Computed values

At the transition-state theory on optB88-vdW//r2SCAN+rVV10 level, the reaction Hf(NEtMe)4 → HfC12H32N4(H)* (in which the surface's O-H bond parts, with what it took from the surface in brackets; Hf(NEtMe)4 = tetrakis(ethylmethylamido)hafnium) at a full inhibitor layer of trimethoxy(propyl)silane (bound by Si(nPr)(OMe)3 + H* → SiC5H13O2* + CH4O; 2.5 per nm²), less one molecule per cell, on amorphous HfO2 with 6.7 OH per nm² (1.19 nm² cell, gas at 10 Pa) (remark: not checked against measurements; crowded by its periodic images; one patch of a glass that a learned potential made; with estimated vibrations) shows an Arrhenius activation energy for reaction from the adsorbed state (250 °C) of 0.42 eV and a log10 of the site-normalized forward reaction rate in s⁻¹ at 250 °C, treating the reaction as irreversible of 2.4. At the transition-state theory on HSE06-D3(BJ)//r2SCAN+rVV10 level, the reaction O-H* + GaCl3 → O-GaCl2* + HCl at a full inhibitor layer of (dimethylamino)trimethylsilane (bound by SiMe3(NMe2) + H* → SiC3H9* + C2H7N; 2.8 per nm²), less one molecule per cell, on a-SiO2 slab with 4.1 surface OH per nm² (cell footprint 1.45 nm², gas pressure set to 10 Pa) (remark: not checked against measurements; one patch of a glass that a learned potential made; the slab has a lower form; with estimated vibrations) shows an Arrhenius activation energy for reaction from the adsorbed state (250 °C) of 0.93 eV, a log10 of the forward rate constant from the adsorbed state (s⁻¹) at 250 °C of 4.2, a log kb (base 10, backward reaction, s⁻¹) at 250 °C of 8.9, an Arrhenius activation energy for product desorption into the gas phase at 250 °C of 0.39 eV, a log10 k in s⁻¹ for the product desorption step at 250 °C of 11.8 and a log10 of the reaction probability per surface collision at 250 °C of -2.8.